Computed values

Si0.5Ge0.5(100), with OH on each dimer's Si and H on its Ge, on alternate sides of the row, Zn atom (in C2H5Zn; bonded to C, and to O of the surface) of the adsorbed product of the step O-H* + ZnEt2 → O-ZnEt* + C2H6, coverage 0.82 per nm²
functional: HSE06 ΔSCF on r²SCAN+rVV10 geometries
remark: not checked against measurements; one random arrangement of the alloy; the product may have lower forms
core-level Zn 2p3/2 binding-energy shift (relative to Zn bonded to 2 C in gaseous ZnEt2): -0.81 eV

hydroxylated wurtzite ZnO(0001) surface with 5.6 OH per nm² in bridge sites, surface Zn atom (bonded to 5 O, and to Cl of the adsorbate; 0.9 Å below the adsorbate-free surface's top heavy atom) beside intact adsorbed AlCl3, adsorption density 0.92 nm⁻²
functional: r²SCAN ΔSCF on r²SCAN+rVV10 geometries
remark: its lab check passed, but had no case like this; the slab has an unscreened polarization field; partly dissociated, with a bond stretched by over 18%; the slab's own field lowers the top's lines by roughly 0.2 eV against the substrate's; at best metastable, as a reacted form is lower; a bond of the surface opens
core-level Zn 2p3/2 binding-energy shift (relative to the substrate's own line): 0.08 eV
initial-state part of the Zn 2p3/2 shift (relative to the substrate's own line): -0.34 eV

fluorinated monoclinic HfO2(001), with 7.6 bridging F per nm², Zn atom (bonded to 2 C, and to O of the surface) of intact adsorbed ZnEt2, coverage 0.95 per nm²
functional: HSE06 ΔSCF on r²SCAN+rVV10 geometries
remark: not checked against measurements; one of several forms of this termination; the surface is metastable, as it has a lower form
core-level Zn 2p3/2 binding-energy shift (relative to Zn bonded to 2 C in gaseous ZnEt2): -1.09 eV